LaFeF₆(001) surface [Fm-3m], t_film = 8.5 Å
functional: PBEsol+DMFT
calculated band gap: 5.9 eV

Pb₄SSe₂Te(11-20) surface [R3m], t_film = 4.3 Å
functional: hybrid DFT (HSE06)
calculated band gap: 2.1 eV

K₂MgH₃F [Immm]
functional: HISS
calculated band gap: 5.2 eV

Pt₃Ag₇(110) surface [Pmm2], t_film = 4.6 Å
functional: DFT (r2SCAN)
calculated band gap: 0.0 eV